Computed values

HSE06 run on Si vacancy with N in place of C beside it near the interface of nitrided SiO2 on the polar faces of 4H-SiC, 3.2 Å into the 4H-SiC from interface 1, the Si face, (0001), of 4H-SiC against nitrided SiO2 (remark: one site in one model; this method missed its lab check) finished: trap energy E_T − E_V for the -1/-2 transition, with E_V of 4H-SiC = 2.10 eV, trap energy E_T − E_V for the -2/-3 transition, with E_V of 4H-SiC = 2.75 eV